Simulation summary

| formula | symmetry | system | theory | remark | result |
|---|---|---|---|---|---|
| bare Ru(0001) | - | reaction Hf(NEtMe)4 → Hf(NEtMe)3* + NEtMe* (Hf(NEtMe)4 = tetrakis(ethylmethylamido)hafnium) at a full inhibitor layer of butanal (bound by butanal → C4H7O* + ½ H2; 3.8 per nm²), 1.57 nm² cell, gas at 10 Pa | transition-state theory on optB88-vdW//r2SCAN+rVV10 | not checked against measurements; from a constrained structure, not a true saddle; the inhibitors move aside, over an unknown barrier; with estimated vibrations | log10[k(250 °C)/s⁻¹] for the adsorbed precursor state reacting -14.2 |
| cassiterite (SnO2) | - | Ti_Sn | DD-RSH-CAM | this method missed its lab check | minimum stable charge q_min 0.00 e |
| GaN | - | F_i–P_N complex, charge 0, spin 1/2, about Cs symmetry, nucleus: Ga with 3 N at 1.94 Å and 1 P at 2.25 Å, 2.25 Å from the atom with the most spin, mean of 2 alike | PBEsol on HSE06 geometries | this charge is never the stable one; the isotropic part lacks core polarization | A_iso(⁶⁹Ga) -8.50 MHz; b(⁶⁹Ga) (axial hf term, A∥ = a + 2b) 2.36 MHz |
| Mo-for-S substitution in a freestanding 2H-phase WS2 monolayer | - | - | rev-vdW-DF2 | such values missed their lab check | (+/0) thermodynamic transition level above the valence band edge 0.29 eV; donor ionization energy (+/0) 1.57 eV; (+1/0) charge transition level relative to the vacuum level -5.64 eV; acceptor ionization energy (0/-) 1.57 eV; (0/-) thermodynamic transition level below the conduction band edge 0.29 eV; (0/-1) charge transition level relative to the vacuum level -4.36 eV |
| the reaction Ta(CH3)2(NH3)Cl2* → Ta(CH3)2(NH2)Cl2* + H* on N-terminated ε-TaN(10-11) | - | - | rev-vdW-DF2 | this method puts whole depositions too far uphill | reaction energy at infinite separation of the adsorbed species -1.12 eV |
| a-InGaO (In:Ga = 1:2) | - | O atom (bonded to 3 Ga at 1.86 to 1.93 Å), quenched sample no. 2, free of defects | HSE06 on r2SCAN geometries | such values missed their lab check; a learned potential made the glass | C_Q (e²qQ/h) of ¹⁷O 5.60 MHz |
| orthorhombic BaCuSn2 | Cmcm | r2SCAN-optimized geometry with lattice parameters c < a < b | HSE06 hybrid DFT | - | v_F (Fermi-surface average) 8.03 ×10⁵ m/s |
| Si36O75H6 model of amorphous SiO2 with a 1:6 OH-to-Si ratio | - | one HF molecule, at the migration bottleneck of one glass model, inside a ring with 9 Si and 9 O members, centred 2.17 Å from the nearest atom before gas insertion, tightest contact 1.73 Å from guest H to host O | r2SCAN+rVV10 | not checked against measurements; the glass is a bond-switching model | bottleneck energy of the easiest permeation path through the glass, relative to the permeant in vacuum -0.15 eV; E_a for diffusion (highest transition state on the easiest route through the glass vs. the most stable site) 0.59 eV; zero-point energy correction to the permeation barrier 0.07 eV |
| Si0.5Ge0.5(100) surface with OH on the Si atom and H on the Ge atom of every dimer, on alternating sides of the dimer row | - | etch step (*Ge)(*GeH)(*Si)Si(OH) + H2O(g) + H2O(g) → (*Ge)(*GeH)Si(OH)2 + *SiH + H2O(g) (H2O breaking the Si-Si back bond, with a second H2O as the proton's relay), Si site, nearest neighbors before the step: O 1.66 Å, Si 2.36 Å, Ge 2.40 Å, Ge 2.47 Å, bond broken: 2.36 Å, cell area: 1.22 nm² | transition-state theory on RPBE//r2SCAN+rVV10 | r2SCAN+rVV10 missed its lab check on barriers; one random arrangement of the alloy | log₁₀ of the surface reaction rate constant k (s⁻¹) from the adsorbed state at 25 °C -20.5; log₁₀ of the surface reaction rate constant k (s⁻¹) from the adsorbed state at 250 °C -7.0; log₁₀ of the surface reaction rate constant k (s⁻¹) from the adsorbed state at 600 °C 0.1 |
| clean molybdenum (110) surface | - | reaction Hf(OiPr)4 → C12H27HfO4* + H* (by C-H scission; Hf(OiPr)4 = tetraisopropoxohafnium), A = 1.54 nm² per cell | rev-vdW-DF2//r2SCAN+rVV10 | not checked against measurements | adsorbed-product state energy with respect to the isolated reactants -3.76 eV |
| the gas-phase dissociative ionization e⁻ + SnMe2(NMe2) → SnMe2⁺ + NMe2 + 2 e⁻ | - | - | PBE0-D3(BJ)//ωB97X-D3(BJ) | not checked against measurements | thermochemical threshold E_th(0 K) 9.13 eV |
| an O vacancy holding two H in amorphous In-Ga-Zn oxide (In:Ga:Zn = 5:1:6) | - | mean over sites | r2SCAN meta-GGA | a learned potential made the glass; not checked against measurements; the RPA puts such levels lower in energy; some of its traps are shallow in r2SCAN, and may ionise in a larger cell | (2+/0) thermodynamic transition level below the conduction band edge -0.94 eV; position of the +2/0 charge-state transition below the conduction band bottom, once each charge state has taken any downhill hop -0.89 eV |